First-principles data

Task: estimate the r2SCAN+rVV10 result for BiPd6Ba2Sb [C2/m].
Answer: plasma frequency 2.77 eV, RMS Fermi velocity 4.11 ×10⁵ m/s, electrical resistivity times electron MFP 29.2 ×10⁻¹⁶ Ω m², minimum plasma frequency 2.59 eV, largest principal plasma frequency 2.97 eV and ρ0λ along the best axis 27.6 ×10⁻¹⁶ Ω m²